{"formula": "isolated slab with 3 metal-atom layers built from bulk P21/c ZrO2 in the (-111) orientation", "case": "double-sided H2O adsorption, 4 per side per 44 Å² cell", "xc": "r²SCAN+rVV10", "remark": "not checked against measurements; some molecules are loosely bound and turn easily; sensitive to the arrangement of H", "interplanar spacing of cation planes 1 and 2, indexed from the surface with the higher vacuum energy level [Å]": 3.157, "interplanar spacing of cation planes 2 and 3, indexed from the surface with the higher vacuum energy level [Å]": 3.155}
{"formula": "Zr-doped wurtzite Al0.75Sc0.25N with Zr on 18.8% of cation sites and charge-compensating vacancies on 6.25% of cation sites", "case": "unstressed single-domain crystal, disorder represented by a single Al24Sc12Zr9N48 quasirandom cell", "xc": "LDA", "remark": "not checked against measurements", "e33 [C m⁻²]": 3.99, "e31 [C m⁻²]": -0.93, "e15 [C m⁻²]": -0.08, "thin-film piezoelectric stress constant e31,f (clamped) [C m⁻²]": -4.39}
{"formula": "gaseous ReCl3", "case": "name: rhenium trichloride", "xc": "ωB97M-V//ωB97X-D3(BJ)", "ΔE(quintet → triplet) excluding zero-point energy [eV]": 0.17}
{"formula": "monoclinic Ga2O3", "case": "N_{i}, charge +3, atom: N with 3 O at 1.39 to 1.44 Å and 2 Ga at 2.29 to 2.30 Å, part of the defect", "xc": "HSE06 ΔSCF on r²SCAN geometries", "remark": "such values missed their lab check; metastable, as the same atoms form a lower defect", "N 1s core-level binding energy shift relative to substitutional N on the O site in charge state -1 [eV]": 9.41}
{"formula": "amorphous HfO2 film surface with an areal OH density of 6.7/nm²", "case": "butanethiol adsorbed, simulation cell cross-section 1.19 nm²", "xc": "transition-state theory on optB88-vdW//r²SCAN+rVV10", "remark": "not checked against measurements; one patch of a glass that a learned potential made", "k_B T² d ln k_des/dT for molecular desorption at 250 °C [eV]": 1.06, "log10[k_des,mol (s⁻¹)] at 150 °C": 5.3, "log10[k_des,mol (s⁻¹)] at 250 °C": 7.7, "log10[k_des,mol (s⁻¹)] at 350 °C": 9.3, "log10[k_des,mol (s⁻¹)] at 450 °C": 10.5}
{"formula": "hcp Ru(0001) / one sheet of graphene / CsCl-type NiAl(110) junction", "case": "stacking order bottom→top, 15:18:8 surface-cell matching, strains up to 2.6%, each layer's close-packed direction rotated by 18°, then 19°, relative to the one beneath, sheet aligned by its zigzag rows", "xc": "r²SCAN+rVV10", "remark": "the same calculation in r2SCAN missed its lab check; an idealized interface; a lower structure may exist", "work of adhesion (between the lower Ru and the graphene) [J/m²]": 0.62, "work of adhesion (between the graphene and the upper NiAl) [J/m²]": 0.54}
{"formula": "NH2N adsorbate on the Hf/N-terminated HfN(100) facet", "xc": "rev-vdW-DF2", "net charge of the adsorbed species by Bader analysis [e]": -1.05, "ΔΦ upon adsorption (1 adsorbate per 1.03 nm²) [eV]": -0.08, "highest unscaled harmonic adsorbate frequency ω_max [cm-1]": 3375}
{"formula": "C-type Y2O3", "case": "Li_{i}", "xc": "r2SCAN", "remark": "this charge state isn't settled; may be far off, from a poor partition", "net atomic charge of Li from Bader analysis, defect charge state +1 [e]": 0.86, "net atomic charge of Li from Bader analysis, defect charge state -1 [e]": 0.86}
{"formula": "wurtzite AlN with Mg on 16.7% of the cation sites and Ti on 16.7% of the cation sites", "case": "(0001) film at -1% biaxial strain, one quasi-random Al32Mg8Ti8N48 cell, single domain", "xc": "r2SCAN", "remark": "not checked against measurements", "second-order elastic constant C11 [GPa]": 344, "second-order elastic constant C12 [GPa]": 147, "second-order elastic constant C13 [GPa]": 119, "second-order elastic constant C33 [GPa]": 290, "second-order elastic constant C44 [GPa]": 97}
{"formula": "amorphous In-Ga-O with In:Ga = 1:5", "case": "O atom (bonded to 3 Ga at 1.87 to 2.03 Å), sample 1, generated by quenching, no defect introduced", "xc": "r2SCAN", "remark": "such values missed their lab check; a learned potential made the glass", "NQCC C_Q for ¹⁷O [MHz]": 6.27, "asymmetry η_Q of the quadrupole coupling tensor": 0.64}
{"formula": "cyclo[C(CH3)CH2CH2CH2CH] adsorbed on Si-terminated ZrSi2(021) (axes c < a < b)", "xc": "r²SCAN+rVV10//rev-vdW-DF2", "remark": "the same calculation in rev-vdW-DF2 missed its lab check on binding energies", "free energy of adsorption with harmonic vibrational contributions at 200 °C and 10 Pa [eV]": 0.13, "free energy of adsorption with harmonic vibrational contributions at 300 °C and 10 Pa [eV]": 0.42, "free energy of adsorption with harmonic vibrational contributions at 400 °C and 10 Pa [eV]": 0.69}
{"formula": "aqueous Si-Cl bond breaking on post-halogen-etch Si (Si(SiH3)3-Cl cluster) with HF as the attacking species", "case": "with 3 extra explicit water molecules and 1 M etchant, via an associative route", "xc": "ωB97M-V/SMD//B3LYP-D4", "remark": "this method missed its lab check; rough, as its top isn't a saddle; a lower path may exist", "gas-phase electronic term ΔE‡_gas of the Gibbs energy of activation at 25 °C [kJ/mol]": 246.6, "implicit-solvent correction to the activation free energy at 25 °C [kJ/mol]": -238.3, "zero-point component ΔE_ZPE of the Gibbs activation energy at 25 °C [kJ/mol]": 6.3, "thermal enthalpy component of the free energy barrier at 25 °C [kJ/mol]": 2.4, "entropy correction (-TΔS) to the Gibbs activation energy at 25 °C [kJ/mol]": 44.2}
{"formula": "HBr-covered InP(110) (0.7 HBr/nm², initially bare)", "case": "1.47 nm^2 surface supercell", "xc": "rev-vdW-DF2//r²SCAN+rVV10", "remark": "r2SCAN+rVV10 missed its lab check on level shifts", "vacuum-level shift ΔE_vac from the unmodified surface, with the slab-interior potential as reference [eV]": 0.28}
{"formula": "bare RuAl(110)", "case": "C atom (bonded to 3 H and Si; one of 3 alike) of intact adsorbed SiMe3(OH), coverage 1.00 per nm²", "xc": "PBEsol ΔSCF on r²SCAN+rVV10 geometries", "remark": "its lab check passed, but had no case like this; the hole is probably overscreened in this small cell; a charge-transfer final state, so the main line may lie higher", "BE(C 1s) relative to the Fermi edge with single-line experimental calibration [eV]": 285.21}
{"formula": "NiAs-type LaI", "case": "r2SCAN-relaxed structure", "xc": "r²SCAN with spin–orbit coupling + Boltzmann transport with a constant mean free path", "remark": "the same calculation in r2SCAN missed its lab check; the structure isn't fully relaxed; without dispersion, so weakly bound layers or chains may lie too far apart; so anisotropic that a polycrystal's value can lie far from the mean", "low-field ordinary Hall constant at 295 K for a field applied along the a direction (positive if hole-like) [×10⁻¹⁰ m³/C]": -9.07, "normal Hall coefficient at 295 K in a weak magnetic field parallel to c (negative for n-type conduction) [×10⁻¹⁰ m³/C]": -8.91, "ordinary R_H at 295 K (low-field limit, directional average, negative if electron-like) [×10⁻¹⁰ m³/C]": -9.02}
{"formula": "TiN(111), with a full layer of O in the places of the next N, and H on one O in three, carrying the product of Mo(CO)6 → Mo(CO)5* + CO", "case": "H2 adsorbed, simulation cell cross-section 0.93 nm²", "xc": "r²SCAN+rVV10", "remark": "not checked against measurements; the precursor's own reaction is doubtful", "molecular adsorption energy (negative if bound) [eV]": -0.11}
{"formula": "C2H2* dissociation to 2 CH* on Rh(111) pre-covered with 11.9 O atoms/nm²", "case": "cell cross-section 1.01 nm^2", "xc": "harmonic transition-state theory on RPBE//rev-vdW-DF2", "remark": "the layer rearranges into a higher form than its reference, and a lower one may exist; any barrier to entering the layer is left out", "log10 γ (reaction probability per gas-phase collision with the surface, no blocking by the layer, 300 °C)": -12.3}
{"formula": "Ru", "sg": "P63/mmc", "case": "open step along [1-100] on the (0001) surface, unreconstructed, one layer high, from the vicinal (1 1 -2 14) surface with terraces 9.4 Å wide, mean of two alternating steps", "xc": "PBEsol", "remark": "such dipoles came out smaller than the few measured ones", "step dipole per period along the edge (positive values lower the work function) [D]": 0.394}
{"formula": "gas-phase dissociative ionization e⁻ + GaMe(iPr) → Ga(iPr)⁺ + CH3 + 2 e⁻", "xc": "r²SCAN-D4//ωB97X-D3(BJ)", "remark": "not checked against measurements", "thermochemical onset at 0 K [eV]": 8.38}
{"formula": "wurtzite ZnO", "sg": "P6_3mc", "case": "Nb_{Zn}, charge +3, atom: O with 1 Nb at 1.89 Å and 3 Zn at 2.09 to 2.22 Å, 1.9 Å from the defect", "xc": "HSE06 ΔSCF on r²SCAN geometries", "remark": "such values missed their lab check", "E_B(O 1s) − E_B(O 1s, perfect crystal) [eV]": 2.25}
{"formula": "rearranged configuration of a-InGaZnO4 with surface OH after HF adsorption at 1.7 molecules/nm²", "case": "1.16 nm^2 surface supercell", "xc": "HSE06//r²SCAN+rVV10", "remark": "a rebuilt layer, which a real surface needn't reach; one patch of a glass that a learned potential made", "vacuum-level shift ΔE_vac from the unmodified surface, with the slab-interior potential as reference [eV]": 0.00}
{"formula": "HfMo2", "sg": "Fd-3m", "case": "(111) top surface, current along [10-1], single crystal with fully diffuse surfaces", "xc": "r²SCAN + a Boltzmann size-effect model", "remark": "not checked against measurements; its bulk resistivity comes from a calculation that missed its lab check", "resistivity at 295 K for a film thickness of 5 nm [μΩ·cm]": 21.6, "resistivity at 295 K for a film thickness of 10 nm [μΩ·cm]": 17.0, "resistivity at 295 K for a film thickness of 20 nm [μΩ·cm]": 14.5}
{"formula": "amorphous In-Ga-Zn oxide (In:Ga:Zn = 1:2:1)", "case": "O atom (of a hydroxyl; neighbours Zn at 1.99 Å (which has 4 O), Zn at 2.03 Å (4 O), Zn at 2.09 Å (4 O); H at 0.967 Å; 0.97 Å from the defect) at interstitial H (charge +1; as a hydroxyl; nearest metals Zn at 2.5 Å, Zn at 2.5 Å, Zn at 2.5 Å, Ga at 3.2 Å and Ga at 3.2 Å), 1 eV broadening, energy scale calibrated to ZnO's measured peak", "xc": "r²SCAN with a full core hole", "remark": "such values missed their lab check; a learned potential made the glass", "rising-edge energy at 0.25 Mb in the O K-edge absorption spectrum [eV]": 533.68, "O K-edge XAS centroid (528–548 eV) [eV]": 539.42, "O K-edge XAS peak position (1st of 2 peaks) [eV]": 536.6, "energy position of oxygen K-edge XANES peak 2 of 2 [eV]": 544.0}
{"formula": "gas-phase dissociative ionization e⁻ + In(OiPr) → In + OiPr⁺ (rearranged) + 2 e⁻", "xc": "ωB97M-V//ωB97X-D3(BJ)", "remark": "not checked against measurements", "thermochemical onset at 0 K [eV]": 9.00}
{"formula": "bare Mo(110) slab", "case": "reaction HfCp(NMe2)3 → Hf(C5H5)(NMe2)2* + NMe2* (HfCp(NMe2)3 = (cyclopentadienyl)tris(dimethylamido)hafnium), A = 1.12 nm², P = 10 Pa", "xc": "transition-state theory on r²SCAN+rVV10", "remark": "this method missed its lab check on sticking probabilities; crowded by its periodic images; with estimated vibrations", "base-10 logarithm of the Arrhenius A factor for reaction from the adsorbed precursor state in s⁻¹ at 250 °C": 12.9, "decadic logarithm of the rate coefficient in s⁻¹ for reaction out of the adsorbed state at 250 °C": 8.2}
{"formula": "the gas-phase dissociative ionization e⁻ + IrI → Ir⁺ + I + 2 e⁻", "xc": "ωB97M-V//ωB97X-D3(BJ)", "remark": "not checked against measurements; includes a large, rough spin-orbit shift; a ground state's spin is unsure", "thermochemical onset at 0 K [eV]": 11.44}
{"formula": "product complex for the gas-phase ligand-exchange reaction GaF3 + AlCl3 → GaClF2 + AlCl2F", "case": "spin-zero state", "xc": "ωB97X-D3(BJ)", "length of the Ga–F bond that is cleaved in the reaction [Å]": 1.92, "bond order (Mayer) of the Ga–F bond broken on going from reactants to products": 0.50, "length of the Al–Cl bond that is cleaved in the reaction [Å]": 4.25, "bond order (Mayer) of the Al–Cl bond broken on going from reactants to products": 0.00, "separation of the gallium and chlorine atoms between which the reaction forms a bond [Å]": 2.09, "Mayer bond order of the Ga–Cl bond formed in the reaction": 1.25}
{"formula": "gaseous Sc(NMe2)3", "xc": "PBE0-D3(BJ)", "electric dipole moment [D]": 0.00, "HOMO level [eV]": -5.62, "calculated energy difference between the LUMO and the HOMO [eV]": 4.54, "ZPE [kJ/mol]": 638.2, "S°_298 [J/(mol K)]": 514, "harmonic wavenumber of the most intense infrared absorption [cm-1]": 2952}
{"formula": "gas-phase DEA reaction Co(O)H2 + e⁻ → Co(O)H⁻ + H", "xc": "r²SCAN-D4//ωB97X-D3(BJ)", "remark": "not checked against measurements; the double hybrid and the other functionals disagree; a species has a lower, rearranged form; the neutral has a lower form", "thermochemical onset at 0 K [eV]": -0.30}
{"formula": "wurtzite-type AlN with zinc substituted on 8.33% and hafnium on 8.33% of the cation sites", "case": "(0001) growth plane, +1% biaxial strain, one quasi-random Al40Zn4Hf4N48 simulation cell, free of domain walls", "xc": "r²SCAN+rVV10", "piezoelectric tensor component e33 at fixed internal coordinates [C m⁻²]": -0.46, "internal-strain term of e33 [C m⁻²]": 2.43, "elastic constant C33 without internal-strain relaxation [GPa]": 425}
{"formula": "the gas-phase protolysis ZrCl4 + CH3OH → Zr(CH3O)Cl3 + HCl", "xc": "ωB97X-D3(BJ)", "R_Zr–Cl (reacting bond in reactant 1) [Å]": 2.31, "Mayer bond index for the Zr-Cl bond that reacts in the first reactant": 1.12, "Hirshfeld charge q_Zr in reactant 1 [e]": 0.63, "reacting H-O bond distance in reactant 2 [Å]": 0.96, "Mayer's bond order for the reacting hydrogen-oxygen bond in the second-listed reactant": 0.98}
{"formula": "yttrium and niobium co-doped tetragonal-phase HfO2 (P42/nmc), at 6.25% and 6.25% of cation sites, respectively", "case": "epitaxially strained to the (001) plane of the polar phase at -2% biaxial strain, in its own lowest-energy orientation, single Hf28Y2Nb2O64 SQS", "xc": "LDA", "remark": "not checked against measurements; the tetragonal cell is distorted, and is tetragonal only on average", "calculated band gap (counting any defect levels) [eV]": 3.4}